Computed values

At the r²SCAN level, Cu3Au-type Ir₃Ta shows an electron-phonon coupling constant λ of 0.206 and an electrons' mean free path at 300 K of 21.52 nm.

At the r²SCAN level, CuTi₃B₄ [Pmmm] shows an electron-phonon coupling constant λ of 0.432 and an electrons' mean free path at 300 K of 9.676 nm.

According to r²SCAN, PtPdSi₂ [Pmn2₁] has an electron-phonon coupling constant λ of 0.361 and an electrons' mean free path at 300 K of 9.160 nm.

According to r²SCAN, LaCu4Pd [F-43m] has an electron-phonon coupling constant λ of 0.487 and an electrons' mean free path at 300 K of 4.671 nm.

According to r²SCAN, SnRu₃Sc₂ [Cmmm] has an electron-phonon coupling constant λ of 0.245 and an electrons' mean free path at 300 K of 11.63 nm.

According to r²SCAN, NiZrGeSi [Pmn2₁] has an electron-phonon coupling constant λ of 0.310 and an electrons' mean free path at 300 K of 6.644 nm.

At the r²SCAN level, W₄MoZr [F4̄3m] shows an electron-phonon coupling constant λ of 1.047 and an electrons' mean free path at 300 K of 1.862 nm.

According to GGA-PBEsol, Nb₂TaC₂ [Immm] (on the lattice of ZrNb2C2) has an electron-phonon coupling constant λ of 0.477 and an electrons' mean free path at 300 K of 5.363 nm.

At the r²SCAN level, NbTiB₄ [Pmmm] (1 + 1 superlattice) shows an electron-phonon coupling constant λ of 0.320 and an electrons' mean free path at 300 K of 15.22 nm.

At the r²SCAN level, NbVP₂ [Pmc2₁] (on the lattice of VWP2) shows an electron-phonon coupling constant λ of 0.276 and an electrons' mean free path at 300 K of 5.481 nm.

At the GGA-PBEsol level, Nb3TiC2N2 [Pmm2] (on the lattice of Nb3VC2N2) shows an electron-phonon coupling constant λ of 1.103 and an electrons' mean free path at 300 K of 2.789 nm.

At the r²SCAN level, MoTa₃GeP₃ [Amm2] shows an electron-phonon coupling constant λ of 0.183 and an electrons' mean free path at 300 K of 10.21 nm.

According to r²SCAN, AlGaYLa [Amm2] has an electron-phonon coupling constant λ of 0.400 and an electrons' mean free path at 300 K of 3.485 nm.

At the r²SCAN level, Mg₂PdIr [Fm3̄m] shows an electron-phonon coupling constant λ of 0.125 and an electrons' mean free path at 300 K of 33.44 nm.

According to r²SCAN, ZnCuAl [Ama2] (on the lattice of AuCuAl) has an electron-phonon coupling constant λ of 0.293 and an electrons' mean free path at 300 K of 15.63 nm.

According to r²SCAN, AlGaMg₆ [Amm2] has an electron-phonon coupling constant λ of 0.534 and an electrons' mean free path at 300 K of 9.584 nm.

At the r²SCAN level, VWGe₂Si₂ [Cm] shows an electron-phonon coupling constant λ of 0.235 and an electrons' mean free path at 300 K of 9.681 nm.

At the r²SCAN level, fcc Ir [Fm-3m] (+0.8% uniaxial strain along [110]) shows an electron-phonon coupling constant λ of 0.432 and an electrons' mean free path at 300 K of 8.438 nm. When unstrained Ir (Fm-3m) is measured, the electron–phonon coupling constant is 0.34 (by McMillan's formula, from Tc and Debye temperature with mu* = 0.13).

At the GGA-PBEsol level, TiZrN₂ [Pmma] shows an electron-phonon coupling constant λ of 0.433 and an electrons' mean free path at 300 K of 6.620 nm.

At the r²SCAN level, Ta4CN3 [Pmm2] shows an electron-phonon coupling constant λ of 0.321 and an electrons' mean free path at 300 K of 5.859 nm.

According to r²SCAN, InZnAuY [F4̄3m] has an electron-phonon coupling constant λ of 0.459 and an electrons' mean free path at 300 K of 8.870 nm.

According to r²SCAN, CuNi₂Ru [P6̄m2] (-2.25% uniaxial strain along [1-100]) has an electron-phonon coupling constant λ of 0.304 and an electrons' mean free path at 300 K of 7.493 nm.

At the r²SCAN level, AlNiLa [C2/m] shows an electron-phonon coupling constant λ of 0.364 and an electrons' mean free path at 300 K of 6.065 nm.

At the r²SCAN level, InCu₄La [Cmmm] shows an electron-phonon coupling constant λ of 0.408 and an electrons' mean free path at 300 K of 6.116 nm.